With r²SCAN, we obtain for tetragonal HfPd₂Al₅ (space group I4/mmm) a calculated energy gap including spin-orbit interaction of 0.00 eV.

Calculations on monoclinic AgAu₂Zn₄ (space group P2₁/m) with r²SCAN yield a calculated energy gap including spin-orbit interaction of 0.00 eV.

Calculations on cubic MgZrPtCu (space group F-43m) with r²SCAN yield a calculated energy gap including spin-orbit interaction of 0.00 eV.

Calculations on hexagonal CaNi₃Sn₂ (space group P6₃/mmc) with r²SCAN yield a calculated energy gap including spin-orbit interaction of 0.00 eV.

Calculations on AcRuSbO (space group P4/nmm) with HSE yield a calculated energy gap including spin-orbit interaction of 0.00 eV.

Calculations on trigonal NaTlAu₂Te₂ (space group P-3m1) with HSE yield a calculated energy gap including spin-orbit interaction of 0.00 eV.

Calculations on Sc4ZnSnN2 (space group P-6m2) with r²SCAN yield a calculated energy gap including spin-orbit interaction of 0.00 eV.

With HSE, we obtain for orthorhombic RbAuTlSb (space group Amm2) a calculated energy gap including spin-orbit interaction of 0.00 eV.

Calculations on tetragonal IrSb₂O₆ (space group P4₂/mnm) with HSE yield a calculated energy gap including spin-orbit interaction of 0.00 eV.

Calculations on rhombohedral BaSn₂Bi₂ (space group R-3m) with r2SCAN+rVV10 yield a calculated energy gap including spin-orbit interaction of 0.00 eV.

With HSE, we obtain for rhombohedral Na₄Tm₃ScTe₈ (space group R-3m) (remark: 4f levels left out) a calculated energy gap including spin-orbit interaction of 1.38 eV.

Calculations on orthorhombic HfPtGe (space group Pnma) with HSE yield a calculated energy gap including spin-orbit interaction of 0.00 eV.